Calculated properties

atomic Si adsorbed on Ir(111) precovered with 7.8 Si per nm² (1.03 nm² cell) was studied in optB88-vdW//rev-vdW-DF2 (remark: the same calculation in rev-vdW-DF2 missed its lab check on clean surfaces), where its ΔE_f [SiH4(g)/H2(g) reference] equals -0.57 eV and its adsorption energy relative to that on the clean surface (positive = destabilized) equals 0.91 eV. Within RPBE//rev-vdW-DF2, MoCp(CO)(NO) adsorbed on Mo(110) precovered with 11.4 O per nm² (1.75 nm² cell) (remark: the same calculation in rev-vdW-DF2 missed its lab check on clean surfaces; the layer rearranges into a higher form than its reference, and a lower one may exist; the layer has a lower arrangement that the search missed) is found to have a formation energy with Mo(s), CH4(g), H2O(g), NH3(g) and H2(g) as reference species of 9.37 eV and an adsorption energy relative to that on the clean surface (positive = destabilized) of 1.83 eV. Within optB88-vdW//rev-vdW-DF2, Al(C2H5) adspecies on the Al termination of Al3Ti(110) (remark: the same calculation in rev-vdW-DF2 missed its lab check) is found to have a formation energy w.r.t. Al(s) + CH4(g) + H2(g) of 0.67 eV. Within HSE06 (relaxed in HSE06), F on O's site in amorphous InGaZnO4 (cooled at 270 K/ps) (at an O site originally bonded to Zn at 1.89 Å, Zn at 1.95 Å, Zn at 2.10 Å, In at 2.17 Å, Fermi level at the conduction band minimum, against ½F2 and ½O2) (remark: a learned potential made the glass; not checked against measurements; one site in one model; includes a lasting rearrangement of the glass) is found to have a formation energy of the defect in the -1 charge state of -0.35 eV. CH3C(O)CHCHCHC on Ru(0001) was studied in optB88-vdW//rev-vdW-DF2 (remark: the same calculation in rev-vdW-DF2 missed its lab check), where its ΔE_f (vs. CH4(g), H2O(g), H2(g)) equals 4.60 eV. Within r2SCAN, F on O's site in amorphous Ga-Zn oxide (Ga:Zn = 2:1) (at an O site originally bonded to Ga at 1.86 Å, Ga at 1.92 Å, Ga at 2.02 Å, Fermi level at the conduction band minimum, against ½F2 and ½O2) (remark: a learned potential made the glass; not checked against measurements; one site in one model) is found to have a formation energy of the defect in the +1 charge state of -0.60 eV and a formation energy of the defect in the -1 charge state of 0.00 eV. Within rev-vdW-DF2, C2H5 on the Co/Si-terminated (110) surface of CoSi2 (remark: this method missed its lab check) is found to have a ΔE_f [CH4(g)/H2(g) reference] of 0.78 eV. Within RPBE//rev-vdW-DF2, CH2N* on Al-terminated θ-CuAl2(001) with 8.2 N* per nm² already present (slab area 1.46 × 10⁻¹⁴ cm² per cell) (remark: the same calculation in rev-vdW-DF2 missed its lab check on clean surfaces; the surface itself rearranges; the layer rearranges into a higher form than its reference, and a lower one may exist; the search may have missed a lower arrangement of the layer; may include a further rebuilding of the surface) is found to have a ΔE_f (vs. CH4(g), NH3(g), H2(g)) of 0.97 eV and an adsorption energy relative to that on the clean surface (positive = destabilized) of -0.17 eV. atomic H adsorbed on Ni/Si-terminated NiSi(010) (axes b < a < c) was studied in RPBE//rev-vdW-DF2 (remark: the same calculation in rev-vdW-DF2 missed its lab check), where its ΔE_f (vs. H2(g)) equals -0.33 eV. Within r2SCAN+rVV10//rev-vdW-DF2, AlHI on Al-terminated γ-TiAl(110) (remark: the same calculation in rev-vdW-DF2 missed its lab check; some starts fell apart, so it may be short-lived; the slab's lower magnetic state isn't used) is found to have a formation energy with respect to solid Al and gas-phase HI of -2.18 eV. Within RPBE//rev-vdW-DF2, chain-C6 adsorbed on Ru/Si-terminated CsCl-type RuSi(110) (chain-C6: a chain of bare carbon atoms) (remark: the same calculation in rev-vdW-DF2 missed its lab check) is found to have a ΔE_f [CH4(g)/H2(g) reference] of 13.62 eV. Mo/N-terminated β-Mo2N(001) with adsorbed MoO2(NH3)Cl2 was studied in r2SCAN+rVV10//rev-vdW-DF2 (remark: the same calculation in rev-vdW-DF2 missed its lab check), where its formation energy with Mo(s), HCl(g), NH3(g), H2O(g) and H2(g) as reference species equals -7.60 eV. Within RPBE//rev-vdW-DF2, SiClCH3 on Si-terminated C54-TiSi2(111) (remark: the same calculation in rev-vdW-DF2 missed its lab check) is found to have a reaction energy of formation from gaseous CH4, SiH4, HCl and H2 of -0.33 eV. Within DD-PBE0, F interstitial in amorphous In-Ga-Zn-O (In:Ga:Zn = 5:1:3) (fluoride when the charge is -1, F bridging In, In and Zn at 2.16, 2.23 and 2.30 Å respectively, Fermi level at the CB minimum, μ_F taken from ½F2) (remark: a learned potential made the glass; not checked against measurements; one site in one model) is found to have a formation energy of the defect in the -1 charge state of -3.48 eV. an interstitial O2 molecule in amorphous In-Ga-Zn oxide (In:Ga:Zn = 5:1:6) (at a site beside a void where it rests at charge 0 as a triplet O2 molecule, with O bonded to no metal, and O bonded to In at 2.60 Å, Fermi level at the conduction band minimum, against O2 gas) was studied in r2SCAN (remark: a learned potential made the glass; not checked against measurements, and a related check on crystals missed; without dispersion; one site in one model; in a larger cell the conduction band may take its electrons), where its formation energy of the defect in the -2 charge state equals 0.37 eV. Ti(HI)(NH) on the N/Ti-terminated (100) surface of TiN was studied in r2SCAN+rVV10//rev-vdW-DF2 (remark: the same calculation in rev-vdW-DF2 missed its lab check), where its E_f (vs. Ti(s), HI(g), NH3(g), H2(g)) equals -0.28 eV.